Calculated properties

* ordered Na2Al0.5In0.5I3 (C2/m): r2SCAN+SOC calculated energy band gap 2.3 eV
* full-Heusler Fe2SnTi, +3.6% shear deformation between [001] and [110]: r²SCAN frequency of the lowest Γ-point optical mode (negative values denote imaginary frequencies) 232.0 cm-1
* Ag2CdS2Se2Si (Fmm2): LDA volume per atom 23 Å^3/atom
* Au5Sr (P6/mmm), same cell size and shape as SrPt5: GGA-PBEsol (remark: without LO-TO splitting) highest Γ-point phonon frequency 238 cm-1
* Pb3Rh4SiY4 (I4mm): GGA-PBEsol E_f -0.7 eV/atom
* CLa2N2O2 (P-3m1): HSE06 calculated energy band gap 5.1 eV
* CaLa2RuY (P4/mmm): TPSS density of states within about 0.2 eV of the Fermi energy 1.058 states/eV per atom
* ordered In0.5Ga0.25Al0.25As0.75P0.25 (Cm), -2% (001) biaxial strain: MACE-MPA-0+D3(BJ) (machine-learned potential) (remark: without LO-TO splitting) highest Γ-point phonon frequency 355 cm-1
* RbK2ReO4 (I-4), -1.6% biaxial strain in the (001) plane: LC-ωPBE (remark: without LO-TO splitting) highest Γ-point phonon frequency 917 cm-1
* PdF4 (Fdd2), +0.8% biaxial strain in the (001) plane: GGA-PBEsol (remark: doubtful) ε∞ (isotropic average) 5.155, long-wavelength refractive index n∞ averaged over polarisation directions 2.270
* Fe2MnNi (I4/mmm): MEAM (force field) (remark: without LO-TO splitting) highest Γ-point phonon frequency 250 cm-1
* PdPt2Y (Cmmm): r2SCAN+SOC calculated energy band gap 0.0 eV
* Cu2Sc3Zr (P4/mmm), +2.4% (001) biaxial strain: AM05 (remark: doubtful) strain energy 8.907 meV per atom
* ordered Al0.5Ga0.5Pd (Cmcm), same cell size and shape as MgPd2Ga: r²SCAN density of states within about 0.2 eV of the Fermi energy 0.323 states/eV per atom
* ordered ZnSe0.5Te0.5 (R-3m): LDA volume per atom 20 Å^3/atom
* BaSn2S3 (P-3m1): r²SCAN electron effective mass m* 0.26 mₑ